Calculated properties

Na6Lu8O12(O2)3 (space group P2_1/c, No. 14) was studied in r2SCAN meta-GGA, where its calculated direct band gap equals 3.49 eV.
CaScHf4Pt4Cu2Sn5Sb (space group P3m1, No. 156) was studied in HSE06 hybrid DFT, where its calculated direct band gap equals 0.91 eV.
Within r2SCAN meta-GGA, Al2Ti2GeO9 (space group C2/c, No. 15) is found to have a calculated direct band gap of 2.70 eV.
Within HSE06+D3, (S6)(As4O6) (space group R-3m) is found to have a calculated direct band gap of 3.25 eV, a D_calc of 3.21 g/cc and an E_hull (compound itself excluded from the hull) of 40 meV atom⁻¹.
Within HSE06 hybrid DFT, MgHgAu4O8 (space group P2/c, No. 13) is found to have a calculated direct band gap of 2.66 eV.
ScRhO3 (space group R-3) was studied in r2SCAN meta-GGA, where its calculated direct band gap equals 2.03 eV.
Os2ZrSn (space group Fm-3m, No. 225) was studied in HSE06 hybrid DFT, where its calculated direct band gap equals 1.20 eV.
InI3 (space group C2/m, No. 12) was studied in HSE06 hybrid DFT, where its calculated direct band gap equals 2.58 eV.